First-principles data

HSE06 on r2SCAN geometries gives an H atom (neighbours Zn at 1.67 Å (which has 3 O), Zn at 1.69 Å (3 O); nearest O at 2.79 and 2.87 Å) at an O vacancy holding one H (charge 0; as H on metal; the missing O was bonded to 1 Ga and 2 Zn; nearest metals Ga at 1.8 Å, Zn at 1.9 Å, Zn at 1.9 Å, Zn at 3.2 Å and Zn at 3.3 Å) in amorphous GaZnO_x (Ga/Zn = 1/5) (remark: a learned potential made the glass; it may ionize in a larger cell; this form is never the stable one in HSE06) a l = 0 component of the spin population in the atom's PAW augmentation sphere of 0.032 electrons.

DFT-r2SCAN predicts that a Ga atom (neighbours O at 1.82, 1.89 and 1.93 Å; nearest metal Zn at 2.72 Å; 2.33 Å from the defect) with the most spin in its sphere at an O vacancy holding one H (charge 0; as H on metal; the missing O was bonded to 1 In, 2 Ga and 1 Zn; nearest metals Zn at 1.7 Å, Ga at 1.9 Å, Ga at 2.3 Å, In at 2.7 Å and Ga at 3.2 Å) in a-InGaZnO (In:Ga:Zn = 1:3:6) (remark: a learned potential made the glass; it may ionize in a larger cell; this form is never the stable one in HSE06) has a l = 0 component of the spin population in the atom's PAW augmentation sphere of 0.106 electrons, an on-site p spin magnetisation within the PAW radius of 0.086 electrons and a spin-up minus spin-down d occupation in the atom's PAW sphere of 0.012 electrons.

DFT-r2SCAN predicts that an In atom (neighbours O at 2.08, 2.18, 2.21, 2.28 and 2.31 Å; H at 2.02 Å; nearest metal Zn at 2.96 Å; 2.02 Å from the defect) at an O vacancy with one H 2.0 Å away (charge 0; as H on metal; the missing O was bonded to 2 In and 2 Zn; the metals nearest to the vacant site are In at 2.1 Å, In at 2.2 Å, Zn at 2.2 Å, Zn at 2.4 Å and Zn at 3.4 Å) in a-InGaZnO (In:Ga:Zn = 2:1:1) (remark: a learned potential made the glass; it may ionize in a larger cell; this form is never the stable one in HSE06) has a l = 0 component of the spin population in the atom's PAW augmentation sphere of 0.008 electrons, an on-site p spin magnetisation within the PAW radius of 0.008 electrons and a spin-up minus spin-down d occupation in the atom's PAW sphere of 0.002 electrons.

DFT-r2SCAN predicts that an In atom (neighbours O at 2.08, 2.11, 2.12, 2.12 and 2.15 Å; nearest metal Zn at 3.05 Å; 4.89 Å from the defect) at an O vacancy holding one H (charge 0; as H on metal; the missing O was bonded to 1 In, 1 Ga and 1 Zn; nearest metals Ga at 1.7 Å, Zn at 2.2 Å, In at 2.6 Å, Zn at 3.1 Å and Zn at 3.5 Å) in reduced-density amorphous InGaZnO₄ (ρ = 5.53 g cm⁻³) (remark: a learned potential made the glass; this form is never the stable one in HSE06) has a l = 0 component of the spin population in the atom's PAW augmentation sphere of 0.001 electrons, an on-site p spin magnetisation within the PAW radius of -0.001 electrons and a spin-up minus spin-down d occupation in the atom's PAW sphere of 0.001 electrons.

LAK on r2SCAN geometries gives an O atom (neighbours Ga at 1.82 Å (which has 4 O), In at 2.09 Å (6 O), In at 2.16 Å (4 O); 3.12 Å from the defect) at an O vacancy (charge +1; the missing O was bonded to 2 In and 1 Ga; nearest metals In at 2.0 Å, Ga at 2.0 Å, In at 2.0 Å, In at 3.5 Å and In at 3.9 Å) in amorphous InGaO_x (In/Ga = 2/1) (remark: a learned potential made the glass; the structure isn't a minimum in HSE06; it may ionize in a larger cell; this form is never the stable one in HSE06) a l = 0 component of the spin population in the atom's PAW augmentation sphere of 0.008 electrons and an on-site p spin magnetisation within the PAW radius of 0.045 electrons.

DFT-r2SCAN gives an O atom (neighbours Ga at 1.90 Å (which has 4 O), Zn at 2.03 Å (5 O), In at 2.20 Å (3 O), In at 2.29 Å (5 O); 4.51 Å from the defect) at an O vacancy holding one H (charge 0; as H on metal; the missing O was bonded to 3 In and 1 Ga; nearest metals Ga at 1.8 Å, In at 2.3 Å, In at 2.5 Å, In at 2.8 Å and In at 3.5 Å) in a-InGaZnO (In:Ga:Zn = 10:1:1) (remark: a learned potential made the glass; it may ionize in a larger cell; this form is never the stable one in HSE06) a l = 0 component of the spin population in the atom's PAW augmentation sphere of 0.005 electrons and an on-site p spin magnetisation within the PAW radius of 0.052 electrons.

DFT-r2SCAN gives an O atom (neighbours Zn at 1.99 Å (which has 5 O), In at 2.15 Å (6 O), In at 2.16 Å (5 O); 3.19 Å from the defect) at an O vacancy with one H 3.6 Å away (charge 0; as H on metal; the missing O was bonded to 1 In, 1 Ga and 2 Zn; the metals nearest to the vacant site are In at 2.0 Å, In at 2.0 Å, Zn at 2.1 Å, Ga at 2.6 Å and Zn at 3.3 Å) in amorphous In-Ga-Zn oxide (In:Ga:Zn = 1:1:2) (remark: a learned potential made the glass; it may ionize in a larger cell; this form is never the stable one in HSE06) a l = 0 component of the spin population in the atom's PAW augmentation sphere of 0.005 electrons and an on-site p spin magnetisation within the PAW radius of 0.035 electrons.

DFT-r2SCAN predicts that an O atom (neighbours Ga at 1.81 Å (which has 4 O), Ga at 1.82 Å (3 O); 3.04 Å from the defect) at an O vacancy with one H 3.6 Å away (charge 0; as H on metal; the missing O was bonded to 1 Ga and 3 Zn; the metals nearest to the vacant site are Zn at 1.4 Å, Ga at 1.8 Å, Ga at 3.2 Å, Zn at 3.4 Å and Ga at 3.6 Å) in a-InGaZnO (In:Ga:Zn = 1:3:2) (remark: a learned potential made the glass; this form is never the stable one in HSE06) has a l = 0 component of the spin population in the atom's PAW augmentation sphere of 0.002 electrons and an on-site p spin magnetisation within the PAW radius of 0.050 electrons.